DFT results

We ran HSE06 on Cu2AuSbS4 (I-42m) (uniaxial ε_[001] = +2%, ε⊥ = 0) (remark: doubtful) and found that its calculated minimum direct band gap is 0.525 eV. We ran r2SCAN on Ca2LiNS (P4/mmm) and found that its unit-cell parameter a is 4.757 Å, its length of lattice vector c is 3.903 Å, its volumetric mass density is 2.504 g/cm3 and its mean nearest-neighbour distance is 2.347 Å. When ScBa2AsO6 (Fm-3m) is calculated with r2SCAN, the calculated bandgap energy is 3.43 eV. We ran HSE06 on Sn3Tl7 (C2/m) and found that its atomic volume is 29.4 Å3/atom. When BeZn4Se2Te3 (Cm) (at 1 GPa) is calculated with PBEsol (remark: doubtful), the static relative permittivity is 10.5. We ran HSE06 on Ir2TaZr5 (P-4m2) (at the lattice parameters of Ti5TaIr2) and found that its DOS within ~0.2 eV of EF is 0.721 states/eV per atom. We ran PBEsol on GaHgAg2F6 (C2/m) (remark: without LO-TO splitting) and found that its highest optical phonon frequency at Γ is 513 cm^-1. When ZrCo2Sc (Fm-3m) is calculated with PET-OMat-S (machine-learned potential), the atomic volume is 15.8 Å3/atom.